First-principles data

- Hf-Ti-Mn compound HfTi2Mn [Immm]: DFT-r2SCAN minimum site-exchange energy of two unlike atoms 0.27 eV